Compound  Space group  Method  Result
orthorhombic VO(AsO4)  Pna21  DFT (r2SCAN)  3d orbital population per V atom (occupied states) 2.9; vanadium 3d band centre (filled states only, valence band top at zero) -3.73 eV; 4s orbital population per As atom (occupied states) 0.5; arsenic 4s band centre (filled states only, valence band top at zero) -8.62 eV; 4p orbital population per As atom (occupied states) 1.1; arsenic 4p band centre (filled states only, valence band top at zero) -4.65 eV
monoclinic C24H16Mo3N4O9  C2  r²SCAN+rVV10  2p orbital population per C atom (occupied states) 2.8; carbon 2p band centre (filled states only, valence band top at zero) -4.80 eV; 2p orbital population per O atom (occupied states) 4.7; oxygen 2p band centre (filled states only, valence band top at zero) -2.57 eV
GdTl3  Pm-3m  DFT (r2SCAN)  5d orbital population per Gd atom (occupied states) 2.2; centre of gravity of the occupied Gd 5d states with respect to the Fermi energy -2.16 eV; 4f orbital population per Gd atom (occupied states) 7.0; centre of gravity of the occupied Gd 4f states with respect to the Fermi energy -5.93 eV; 6s orbital population per Tl atom (occupied states) 1.4; centre of gravity of the occupied Tl 6s states with respect to the Fermi energy -6.29 eV
tetragonal PaUO4  I41/amd  r²SCAN+U  5f orbital population per U atom (occupied states) 3.0; uranium 5f band centre (filled states only, valence band top at zero) -0.77 eV; 2p orbital population per O atom (occupied states) 4.6; oxygen 2p band centre (filled states only, valence band top at zero) -5.44 eV
Eu2NiPdGa4  Amm2  DFT (r2SCAN)  4d orbital population per Pd atom (occupied states) 9.2; centre of gravity of the occupied Pd 4d states with respect to the Fermi energy -3.70 eV; 4s orbital population per Ga atom (occupied states) 1.1; centre of gravity of the occupied Ga 4s states with respect to the Fermi energy -6.45 eV; 4p orbital population per Ga atom (occupied states) 2.1; centre of gravity of the occupied Ga 4p states with respect to the Fermi energy -2.79 eV
tetragonal V2NiCu  P4/mmm  DFT (r2SCAN)  3d orbital population per V atom (occupied states) 4.0; centre of gravity of the occupied V 3d states with respect to the Fermi energy -1.82 eV; 3d orbital population per Ni atom (occupied states) 8.8; centre of gravity of the occupied Ni 3d states with respect to the Fermi energy -2.42 eV; 3d orbital population per Cu atom (occupied states) 9.7; centre of gravity of the occupied Cu 3d states with respect to the Fermi energy -3.59 eV
rhombohedral La2Zr3Zn2  R3m  DFT (r2SCAN)  5d orbital population per La atom (occupied states) 2.7; centre of gravity of the occupied La 5d states with respect to the Fermi energy -1.57 eV; 4f orbital population per La atom (occupied states) 0.2; centre of gravity of the occupied La 4f states with respect to the Fermi energy -0.90 eV; 4d orbital population per Zr atom (occupied states) 3.1; centre of gravity of the occupied Zr 4d states with respect to the Fermi energy -1.24 eV
tetragonal ScNi2Pd  P4/mmm  DFT (r2SCAN)  3d orbital population per Sc atom (occupied states) 2.0; centre of gravity of the occupied Sc 3d states with respect to the Fermi energy -2.53 eV; 3d orbital population per Ni atom (occupied states) 8.9; centre of gravity of the occupied Ni 3d states with respect to the Fermi energy -1.61 eV; 4d orbital population per Pd atom (occupied states) 9.3; centre of gravity of the occupied Pd 4d states with respect to the Fermi energy -3.63 eV
Mg30CoVO32  P4/mmm  r²SCAN+U  3d orbital population per Co atom (occupied states) 7.2; cobalt 3d band centre (filled states only, valence band top at zero) -4.59 eV; 3d orbital population per V atom (occupied states) 3.6; vanadium 3d band centre (filled states only, valence band top at zero) -1.07 eV; 2p orbital population per O atom (occupied states) 5.5; oxygen 2p band centre (filled states only, valence band top at zero) -4.86 eV
orthorhombic Pd3CuGe2  Ibam  DFT (r2SCAN)  4d orbital population per Pd atom (occupied states) 9.3; centre of gravity of the occupied Pd 4d states with respect to the Fermi energy -3.77 eV; 3d orbital population per Cu atom (occupied states) 9.7; centre of gravity of the occupied Cu 3d states with respect to the Fermi energy -3.64 eV; 4s orbital population per Ge atom (occupied states) 1.5; centre of gravity of the occupied Ge 4s states with respect to the Fermi energy -9.47 eV
tetragonal Mg2AgBi  P4/mmm  DFT (r2SCAN)  4d orbital population per Ag atom (occupied states) 9.9; centre of gravity of the occupied Ag 4d states with respect to the Fermi energy -5.47 eV; 6s orbital population per Bi atom (occupied states) 2.0; centre of gravity of the occupied Bi 6s states with respect to the Fermi energy -11.24 eV; 6p orbital population per Bi atom (occupied states) 4.0; centre of gravity of the occupied Bi 6p states with respect to the Fermi energy -3.18 eV
CsRbGeO3  C2/m  DFT (r2SCAN)  4p orbital population per Ge atom (occupied states) 1.0; germanium 4p band centre (filled states only, valence band top at zero) -3.06 eV; 2p orbital population per O atom (occupied states) 5.1; oxygen 2p band centre (filled states only, valence band top at zero) -1.42 eV